Simulation summary

Sn₄Pd₃Fe₂Ti₄ (space group P4₂/nmc), double counting: fixed, bands: r2scan, kelvin: 600 / r2SCAN+DMFT at 600 K with a fixed double counting, paramagnetic / gap in the paramagnetic DMFT spectral function: 0.0 eV / largest PM-state long-lived site magnetic moment along one axis calculated with DMFT: 0.61 μB / maximum DMFT instantaneous local moment √⟨m_z²⟩: 1.83 μB
Fe11Co5 (space group Pm-3m), double counting: fixed, bands: r2scan, kelvin: 600 / r2SCAN+DMFT at 600 K with a fixed double counting, paramagnetic / gap in the paramagnetic DMFT spectral function: 0.0 eV / largest PM-state long-lived site magnetic moment along one axis calculated with DMFT: 2.16 μB / maximum DMFT instantaneous local moment √⟨m_z²⟩: 2.52 μB
CrTiGe (space group P6̄2m), j: 0.35, double counting: fixed, bands: r2scan, kelvin: 600 / r2SCAN+DMFT at 600 K with J = 0.35 eV and a fixed double counting, paramagnetic / gap in the paramagnetic DMFT spectral function: 0.0 eV / effective mass enhancement from dynamical mean-field theory: 1.40 / DMFT electronic specific heat coefficient per formula unit: 20.6 mJ/(mol K²) / largest PM-state long-lived site magnetic moment along one axis calculated with DMFT: 0.53 μB / maximum DMFT instantaneous local moment √⟨m_z²⟩: 1.83 μB
Fe2Rh (space group I4/mmm), double counting: fixed, bands: r2scan, kelvin: 600 / r2SCAN+DMFT at 600 K with a fixed double counting, paramagnetic / gap in the paramagnetic DMFT spectral function: 0.0 eV / largest PM-state long-lived site magnetic moment along one axis calculated with DMFT: 2.41 μB / maximum DMFT instantaneous local moment √⟨m_z²⟩: 2.70 μB
Ni₅V₄ (space group I4/mmm) / PBEsol+DMFT at 600 K with a fixed double counting, paramagnetic / gap in the paramagnetic DMFT spectral function: 0.0 eV / effective mass enhancement from dynamical mean-field theory: 1.40 / DMFT electronic specific heat coefficient per formula unit: 32.0 mJ/(mol K²) / maximum DMFT instantaneous local moment √⟨m_z²⟩: 1.92 μB / largest PM-state long-lived site magnetic moment along one axis calculated with DMFT: 0.35 μB
Ti₄NiMgN₆ (space group P2₁/m), double counting: fixed, bands: pbesol, kelvin: 600 / PBEsol+DMFT at 600 K with a fixed double counting, paramagnetic / gap in the paramagnetic DMFT spectral function: 0.0 eV / effective mass enhancement from dynamical mean-field theory: 2.48 / DMFT electronic specific heat coefficient per formula unit: 43.1 mJ/(mol K²) / largest PM-state long-lived site magnetic moment along one axis calculated with DMFT: 0.56 μB / maximum DMFT instantaneous local moment √⟨m_z²⟩: 1.38 μB
SrCoN (space group P42/mmc), j: 0.44, double counting: following, bands: pbesol, kelvin: 600 / PBEsol+DMFT at 600 K with J = 0.44 eV, paramagnetic / gap in the paramagnetic DMFT spectral function: 0.0 eV / effective mass enhancement from dynamical mean-field theory: 2.88 / DMFT electronic specific heat coefficient per formula unit: 25.6 mJ/(mol K²) / largest PM-state long-lived site magnetic moment along one axis calculated with DMFT: 0.89 μB / maximum DMFT instantaneous local moment √⟨m_z²⟩: 1.54 μB
Zr3V2CrAs3 (space group I4/mmm), double counting: fixed, bands: pbesol, kelvin: 600 / PBEsol+DMFT at 600 K with a fixed double counting, paramagnetic / gap in the paramagnetic DMFT spectral function: 0.0 eV / effective mass enhancement from dynamical mean-field theory: 1.69 / DMFT electronic specific heat coefficient per formula unit: 43.9 mJ/(mol K²) / largest PM-state long-lived site magnetic moment along one axis calculated with DMFT: 1.28 μB / maximum DMFT instantaneous local moment √⟨m_z²⟩: 2.31 μB
MoNbBaKO₆ (space group I4₁22), double counting: following, bands: r2scan, kelvin: 600 / r2SCAN+DMFT at 600 K, paramagnetic / gap in the paramagnetic DMFT spectral function: 0.0 eV
Pd₃Co₆C (space group Fmmm), u: 6.4, double counting: fixed, bands: r2scan, kelvin: 600 / r2SCAN+DMFT at 600 K with U = 6.4 eV and a fixed double counting, paramagnetic / gap in the paramagnetic DMFT spectral function: 0.0 eV / largest PM-state long-lived site magnetic moment along one axis calculated with DMFT: 1.29 μB / maximum DMFT instantaneous local moment √⟨m_z²⟩: 1.76 μB
Fe₄VSi₂ (space group P4₂/mnm), double counting: fixed, bands: r2scan, kelvin: 600 / r2SCAN+DMFT at 600 K with a fixed double counting, paramagnetic / gap in the paramagnetic DMFT spectral function: 0.0 eV
LaYFe2Rh2GeSi3 (space group P4mm), double counting: fixed, bands: pbesol, kelvin: 600 / PBEsol+DMFT at 600 K with a fixed double counting, paramagnetic / gap in the paramagnetic DMFT spectral function: 0.0 eV / effective mass enhancement from dynamical mean-field theory: 1.30 / DMFT electronic specific heat coefficient per formula unit: 16.5 mJ/(mol K²) / largest PM-state long-lived site magnetic moment along one axis calculated with DMFT: 0.40 μB / maximum DMFT instantaneous local moment √⟨m_z²⟩: 1.75 μB
Mo₂Sr₂O₇ (space group R3m), double counting: following, bands: r2scan, kelvin: 600 / r2SCAN+DMFT at 600 K, paramagnetic / gap in the paramagnetic DMFT spectral function: 0.0 eV / largest PM-state long-lived site magnetic moment along one axis calculated with DMFT: 0.70 μB / maximum DMFT instantaneous local moment √⟨m_z²⟩: 1.69 μB
AlMn₄Ti₅ (space group P4/m), double counting: fixed, bands: pbesol, kelvin: 600 / PBEsol+DMFT at 600 K with a fixed double counting, paramagnetic / gap in the paramagnetic DMFT spectral function: 0.0 eV / effective mass enhancement from dynamical mean-field theory: 1.38 / DMFT electronic specific heat coefficient per formula unit: 39.7 mJ/(mol K²) / largest PM-state long-lived site magnetic moment along one axis calculated with DMFT: 0.45 μB / maximum DMFT instantaneous local moment √⟨m_z²⟩: 1.96 μB
CoFe₃Sb₄ (space group P2/m), double counting: fixed, kelvin: 600 / r2SCAN+DMFT at 600 K with a fixed double counting, paramagnetic / gap in the paramagnetic DMFT spectral function: 0.0 eV
Fe5Si3 (space group I4/mcm), double counting: fixed, bands: pbesol, kelvin: 300 / PBEsol+DMFT at 300 K with a fixed double counting, paramagnetic / gap in the paramagnetic DMFT spectral function: 0.0 eV / effective mass enhancement from dynamical mean-field theory: 2.88 / DMFT electronic specific heat coefficient per formula unit: 97.7 mJ/(mol K²) / largest PM-state long-lived site magnetic moment along one axis calculated with DMFT: 0.95 μB / maximum DMFT instantaneous local moment √⟨m_z²⟩: 1.98 μB [experiment: Fe5Si3 (P63/mcm): band gap = 0 eV (metallic, no gap)]